{"formula": "bare MgO(100)", "case": "reaction WF6 → WF5* + F* (dissociative adsorption), 1.41 nm² cell", "xc": "r2SCAN+rVV10", "net charge of the reacting Mg atom from Bader analysis of the transition state [e]": 1.76, "net charge of the reacting O atom from Bader analysis of the transition state [e]": -1.14, "net charge of the reacting W atom from Bader analysis of the transition state [e]": 3.39, "net charge of the reacting F atom from Bader analysis of the transition state [e]": -0.79}